DFT results

rutile TiO2 in P42/mnm, Hg on Ti's site, charge -1, spin 1/2, about Ci symmetry, nucleus: Hg with 6 O at 2.11 to 2.31 Å, part of the defect and with the most spin / PBEsol on HSE06 geometries (remark: this charge is never the stable one; the isotropic part lacks core polarization) / isotropic ¹⁹⁹Hg hyperfine coupling a: -454 MHz / axial ¹⁹⁹Hg hyperfine coupling b (A∥ = a + 2b): -102 MHz